* aluminum oxide (Al₂O₃), (0001) film, roughly 9 Å in thickness, outermost Al sites occupied by Sc: DFT-PBEsol mean distance to the nearest neighbour 1.846 Å, height between the outermost atoms 7.818 Å, distance from a replaced site to the nearest atom of the rest of the film 1.883 Å
* trigonal MoS₃Se₅W₃ in P3m1, Sb_Se (site 4 of 5), 1/15 substitution: PBE+D3(BJ) substitution energy 2.12 eV
* tetragonal cobalt nickel silicide (Co₂NiSi₆) in I4/mmm, (100) slab, slab thickness = 7.5 Å: DFT (LDA) work function 5.21 eV
* trigonal In₂SSe in P3m1, sheet, 3-layer: PBE+D3(BJ) (remark: doubtful) ionization potential 5.77 eV
* epsilon-InSe in P-6m2, sheet, 3 layers: PBE+D3 ionization potential 5.49 eV
* tetragonal Fe in I4/mmm, neutral Oᵢ, supercell size: 32 atoms: DFT-PBE density of states within about 0.4 eV of the Fermi level 1.279 states/eV per atom, spin polarisation near the Fermi level 3.22 %, net spin moment of the cell 3.961 μB, largest spin moment on one atom 1.753 μB
* beta-Co, (110) slab, slab thickness = 7.4 Å: DFT (LDA) computed band gap 0.00 eV [experiment: bulk Co (A1, Fm-3m): band gap = 0 eV (metallic, no gap)]
* molybdenum sulfide (MoS₂), neutral v_Mo in a sheet, in-plane biaxial strain ε = +1.2%, 36-atom cell, S-rich limit: DFT-PBEsol formation energy 4.68 eV
* LiAlF4, (110) film, about 9 Å thick, with Br for the outermost F: HSE06@PBE computed band gap 5.86 eV
* AlB2-type Si₂Y, (112̄0) slab, slab thickness = 8.1 Å: DFT-PBEsol surface energy 0.77 J/m²
* cubic intermetallic PdAu₃ in Fm3̄m: MS2 density of states within about 0.4 eV of the Fermi level 0.341 states/eV per atom
* orthorhombic HLiS in Pcca, neutral v_S (site 2 of 2), supercell size: 48 atoms: hybrid DFT (HSE06) computed widest gap near the Fermi level 4.842 eV, computed gap between filled and empty levels 4.842 eV
* intermetallic TaW, (100) film, roughly 10 Å in thickness, outermost Ta sites occupied by Nb: DFT (LDA) work function 4.17 eV
* zinc-blende GeSi in F4̄3m: GFN1-xTB (tight binding) longitudinal speed of sound in a polycrystal 5.959 km/s, transverse speed of sound in a polycrystal 3.285 km/s, elastic Debye temperature 382.5 K
* InBNP in P3m1: MACE-MPA-0 (machine-learned potential) formation energy -0.10 eV per atom
* Mn2CuSn in Ama2, (100) surface, 4.3 Å film: PET-OMat-S (machine-learned potential) surface energy 0.98 J/m²
* tetragonal intermetallic Ag₂Cu₂Al in I4mm, neutral v_Cu (8-fold site), supercell size: 25 atoms: DFT-PBEsol density of states within about 0.4 eV of the Fermi level 0.275 states/eV per atom
* 4Hb-Se₂Ta, sheet, 1L: DFT (r2SCAN) density of states within about 0.2 eV of the Fermi level 0.565 states/eV per atom
* tetragonal intermetallic PdNi₂ in I4/mmm: DFT-PBE elastic constant C12 112.0 GPa, elastic constant C13 158.7 GPa, elastic constant C33 220.3 GPa, elastic constant C44 110.3 GPa, largest spin moment on one atom 0.717 μB, Poisson's ratio (Hill average) 0.325
* triclinic Bi₂ClO₇V₂ in P1, middle one of the dopant pairs: DFT-PBEsol net spin moment of the cell 2 μB, largest spin moment on one atom 0.640 μB, interaction energy of the pair (negative for attraction) 0.015 eV
* BaSrCuO2Br in R3m, K substituting for Ba, 1 in 4: DFT-PBE largest spin moment on one atom 0.149 μB
* Ni2GeSi in Pmm2, (110) surface, 6.9 Å film: DFT (LDA) density of states within about 0.2 eV of the Fermi level 0.337 states/eV per atom
* orthorhombic tungsten molybdenum oxide (WMo₃O₁₂) in Amm2, sheet, 1L: DFT (LDA) (remark: doubtful) work function 8.16 eV
* tetragonal Pt₂Si, (100) slab, slab thickness = 9.9 Å: DFT-PBE work function 5.20 eV [experiment: Pt2Si (I4/mmm): work function = 5.6 eV (approximate mid-value of reported values)]